Simulation summary

TaNbCrRu, thin film exposing the (110) face, about 11 Å thick, with V for the outermost Cr / GGA-PBEsol / density of states within about 0.2 eV of the Fermi level: 0.929 states/eV per atom / spin polarisation near the Fermi level: 0.45 % / largest spin moment on one atom: 0.902 μB
Pt2AuZn6 (space group C2/m), (100) surface, 8.1 Å film / GGA-PBEsol / density of states within about 0.2 eV of the Fermi level: 0.353 states/eV per atom